{"compound": "amorphous Si3N4 surface with 4.3 NH2 nm⁻² and 4.3 NH nm⁻²", "system": "reaction N-H* + HfCp(NMe2)3 → N-Hf(C5H5)(NMe2)2* + HNMe2 (HfCp(NMe2)3 = (cyclopentadienyl)tris(dimethylamido)hafnium) at a full inhibitor layer of hexafluoroacetylacetone (enol) (bound by Hhfac + NH2* → C5HO2F6* + NH3; 1.7 per nm²), 1.16 nm² supercell, gas pressure 10 Pa", "method": "transition-state theory on rev-vdW-DF2//r²SCAN+rVV10", "remark": "not checked against measurements; a spectator ligand has slipped on or left its metal; an unconfirmed saddle; its edge-sharing tetrahedra may be unusually reactive; one patch of a glass that a learned potential made; the separated products may be too high; the slab has a lower form; with estimated vibrations", "log₁₀ of the net reaction rate per surface site (s⁻¹) at 150 °C, side reactions ignored": -26.2, "log₁₀ of the net reaction rate per surface site (s⁻¹) at 250 °C, side reactions ignored": -22.0, "log₁₀ of the net reaction rate per surface site (s⁻¹) at 350 °C, side reactions ignored": -19.2}
{"compound": "a-SiO2 with a surface OH coverage of 4.1 per nm²", "system": "reaction O-H* + MoCl5 → O-MoCl4* + HCl at a full inhibitor layer of butyl(dimethylamino)dimethylsilane (bound by SiMe2(nBu)(NMe2) + H* → SiC6H15* + C2H7N; 2.1 per nm²), less one molecule per cell,, 1.45 nm² supercell, gas pressure 10 Pa", "method": "transition-state theory on HSE06-D3(BJ)//r²SCAN+rVV10", "remark": "not checked against measurements; one patch of a glass that a learned potential made; the slab has a lower form; with estimated vibrations", "log₁₀ of the net reaction rate per surface site (s⁻¹) at 250 °C, side reactions ignored": -0.1, "log₁₀ of the net reaction rate per surface site (s⁻¹) at 400 °C, side reactions ignored": -0.3, "log₁₀ of the net reaction rate per surface site (s⁻¹) at 550 °C, side reactions ignored": -0.5}
{"compound": "a-Al2O3 with a surface OH coverage of 7.2 per nm²", "system": "reaction O-H* + Si(nBu)(OH)3 → O-Si(nBu)(OH)2* + H2O (Si(nBu)(OH)3 = butyltrihydroxysilane), 1.11 nm² supercell, gas pressure 10 Pa", "method": "transition-state theory on ωB97M-V//r²SCAN+rVV10", "remark": "r2SCAN+rVV10 missed its lab check on sticking probabilities; a lower path may exist; one patch of a glass that a learned potential made; the saddle covers only part of the step; the slab has a lower form; with estimated vibrations", "log₁₀ of the net reaction rate per surface site (s⁻¹) at 150 °C, side reactions ignored": -1.8, "log₁₀ of the net reaction rate per surface site (s⁻¹) at 250 °C, side reactions ignored": 0.9, "log₁₀ of the net reaction rate per surface site (s⁻¹) at 350 °C, side reactions ignored": 1.4, "log₁₀ of the net reaction rate per surface site (s⁻¹) at 450 °C, side reactions ignored": 0.6}
{"compound": "pristine W(110)", "system": "reaction HfCl4 → HfCl3* + Cl* at a full inhibitor layer of 1,2-ethanedithiol (bound by ethanedithiol → C2H4* + 2 S* + H2; 2.0 per nm²), less one molecule per cell,, 1.48 nm² supercell, gas pressure 10 Pa", "method": "transition-state theory on r²SCAN+rVV10", "remark": "not checked against measurements; from a constrained structure, not a true saddle; the inhibitors move aside, over an unknown barrier; the product can fall back, so it assumes a further step that takes 1 s; with estimated vibrations", "log₁₀ of the net reaction rate per surface site (s⁻¹) at 150 °C, side reactions ignored": -1.3, "log₁₀ of the net reaction rate per surface site (s⁻¹) at 250 °C, side reactions ignored": -1.0, "log₁₀ of the net reaction rate per surface site (s⁻¹) at 350 °C, side reactions ignored": -0.7}
{"compound": "a-HfO2 with a surface OH coverage of 6.7 per nm²", "system": "reaction O-H* + PCl3 → O-PCl2* + HCl, 1.19 nm² supercell, gas pressure 10 Pa", "method": "transition-state theory on HSE06-D3(BJ)//r²SCAN+rVV10", "remark": "r2SCAN+rVV10 missed its lab check on sticking probabilities; one patch of a glass that a learned potential made; other bonds change too; the adsorbed product is no minimum; with estimated vibrations", "log₁₀ of the net reaction rate per surface site (s⁻¹) at 150 °C, side reactions ignored": 1.5, "log₁₀ of the net reaction rate per surface site (s⁻¹) at 250 °C, side reactions ignored": 1.0, "log₁₀ of the net reaction rate per surface site (s⁻¹) at 350 °C, side reactions ignored": 0.6, "log₁₀ of the net reaction rate per surface site (s⁻¹) at 450 °C, side reactions ignored": 0.3}
{"compound": "pristine Ru(0001)", "system": "reaction [C5H5N]* + Ru(chd)(CO)3 → [C5H5N]Ru(chd)(CO)2* + CO (Ru(chd)(CO)3 = tricarbonyl(1,3-cyclohexadiene)ruthenium) at a full inhibitor layer of pyridine (bound by pyridine → pyridine*; 2.5 per nm²), 1.57 nm² supercell, gas pressure 10 Pa", "method": "transition-state theory on rev-vdW-DF2//r²SCAN+rVV10", "remark": "not checked against measurements; with estimated vibrations", "log₁₀ of the net reaction rate per surface site (s⁻¹) at 150 °C, side reactions ignored": -17.1, "log₁₀ of the net reaction rate per surface site (s⁻¹) at 250 °C, side reactions ignored": -14.6, "log₁₀ of the net reaction rate per surface site (s⁻¹) at 350 °C, side reactions ignored": -12.8}
{"compound": "H/O/TiN(111) with a full O layer on the next-layer N sites and an H:O ratio of 1:3, H sitting on O", "system": "reaction O-H* + HfCl4 → O-HfCl3* + HCl at a full inhibitor layer of trimethoxy(propyl)silane (bound by Si(nPr)(OMe)3 + H* → SiC5H13O2* + CH4O; 1.8 per nm²), less one molecule per cell,, 1.62 nm² supercell, gas pressure 10 Pa", "method": "transition-state theory on rev-vdW-DF2//r²SCAN+rVV10", "remark": "not checked against measurements; with estimated vibrations", "log₁₀ of the net reaction rate per surface site (s⁻¹) at 150 °C, side reactions ignored": 4.1, "log₁₀ of the net reaction rate per surface site (s⁻¹) at 250 °C, side reactions ignored": 4.1, "log₁₀ of the net reaction rate per surface site (s⁻¹) at 350 °C, side reactions ignored": 4.0}